## AgFe2Se2 in I4/mmm, lattice fixed to that of Fe2TlSe2
PBEsol results
net spin moment: 1.08 μB per atom

## ZnCo2Y3 in P4/mmm
r2SCAN results
remark: without LO-TO splitting
highest optical phonon frequency at Γ: 178 cm⁻¹

## CdYCu4 in F-43m
PBEsol results
E_form: -0.26 eV/atom

## AlGaAs2 in P-4m2
LDA results
hole effective mass (harmonic mean over directions): 0.158 m_e

## ScGe2BiTe5 in P3m1, ε_biax = -1% in the (0001) plane
B1WC results
calculated smallest direct gap: 1.260 eV

## GeBi2Se4 in I-4m2
LDA results
V/N: 26.2 Å³ per atom

## AlNiIrCo in Pmmm
PBEsol+SOC results
net spin moment: 0.35 μB per atom

## AlTi5ZrAs2 in Amm2
r²SCAN-L results
remark: doubtful: it includes the strain energy of another functional's geometry
E_form: -0.60 eV/atom